| crystal | space group | system | method | remark | substitution energy [eV] |
|---|---|---|---|---|---|
| cubic Sr2MgAg | Fm-3m | Cd_{Mg}, substituted fraction x = 1/8 | PBEsol | - | -0.6 |
| tetragonal NiCuSn4 | P4/mmm | Al_{Sn}, substituted fraction x = 1/16 | PET-OMat-S (machine-learned potential) | - | -0.2 |
| cubic HfPdCuIn | F-43m | Mn_{Pd}, substituted fraction x = 1/8 | PBEsol | - | 1.8 |
| triclinic Ga2B2P3Sb | P1 | Se_{P} (site 2 of 6), substituted fraction x = 1/12 | r2SCAN | doubtful | 1.2 |
| ZrCo4Au | F-43m | Pt substituting for Co, 1 in 16 | PET-OMat-S (machine-learned potential) | - | -0.6 |
| RuNiCu | P3m1 | Ir substituting for Ru, 1 in 9 | PBEsol | - | -0.4 |
| trigonal Sc2C | P-3m1 | Pb_{Sc}, substituted fraction x = 1/18 | TM | doubtful: it includes the strain energy of another functional's geometry | 1.6 |
| monoclinic LaPdBi2 | C2/m | Sn_{Bi} (4-fold site), substituted fraction x = 1/16 | PBEsol | - | -0.3 |
| hexagonal ZrPtSi | P63mc | Cu_{Pt}, substituted fraction x = 1/12 | r2SCAN | - | 1.8 |
| tetragonal K2NaIrCl6 | I4/m | S_{Cl} (2-fold site), substituted fraction x = 1/18 | r2SCAN | - | 2.1 |
| Ga3Al2N2As3 | Cm | Be substituting for Al (next to 2 N), 1 in 8 | r2SCAN | doubtful: it includes the strain energy of another functional's geometry | 1.2 |
| Cd2Hg3Se3Te2 | Cm | Br substituting for Se (site 3 of 3), 1 in 9 | AM05 | doubtful: it includes the strain energy of another functional's geometry | -0.2 |
| HfW2TiSi4 | Pm | Al substituting for Si (site 1 of 4), 1 in 16 | r2SCAN+SOC | doubtful: it includes the strain energy of another functional's geometry | 0.6 |
| rhombohedral Ca4Zr3TaN8 | R-3m | P_{N} (next to 3 Ca and 3 Zr), substituted fraction x = 1/16 | MACE-MPA-0 (machine-learned potential) | - | 2.7 |
| triclinic ordered Mg0.125Zn0.875S0.875Te0.125 | P1 | Bi_{Zn} (site 3 of 7), substituted fraction x = 1/14 | r2SCAN+SOC | doubtful: it includes the strain energy of another functional's geometry | 3.3 |
| monoclinic Sc4GeCBi | P21/m | Cd_{Bi}, substituted fraction x = 1/4 | MACE-MPA-0 (machine-learned potential) | - | 1.5 |